DFT results

hydrogen interstitial (H_i) in low-density amorphous InGaZnO4, density 4.75 g/cc, sample #2, 168 atoms / HSE06 (remark: a learned potential made the glass; not checked against measurements; the RPA puts such levels lower in energy) / transition level below conduction band (+1/-1, between each charge's most stable site, counting only the hydride at -1) -0.67 eV / transition level below conduction band (+1/-1, between each charge's most stable site) -0.18 eV